DFT results

According to LAK on r2SCAN geometries, a Ga atom (bonded to 4 O; 3.80 Å from the defect) at an O vacancy (charge +2; the missing O was bonded to 1 In, 2 Ga and 1 Zn; nearest metals Ga at 2.1 Å, Ga at 2.2 Å, In at 2.5 Å, Zn at 2.8 Å and Ga at 3.7 Å) in amorphous InGaZnO4 of low density (5.53 g/cm³) (remark: such values missed their lab check; a learned potential made the glass) has a nuclear quadrupole coupling constant C_Q of ⁷¹Ga of -20.5 MHz.